With HISS, we obtain for BiGaO3 (space group Cm) (at 12 GPa) (remark: doubtful: the cell may not be fully relaxed) a calculated smallest valence-to-conduction band gap at the same k-point of 4.288 eV. With DFT-HSE06, we obtain for SrC2 (strontium carbide) (space group C2/m) a calculated smallest valence-to-conduction band gap at the same k-point of 3.993 eV. With DFT-PBEsol, we obtain for PbPtWO6 (lead platinum tungsten oxide) (space group P312) a calculated smallest valence-to-conduction band gap at the same k-point of 1.844 eV. With MS-B86bl, we obtain for GaAlN2 (space group I-42d) (+1.6% biaxial strain in the (100) plane) a calculated smallest valence-to-conduction band gap at the same k-point of 2.838 eV.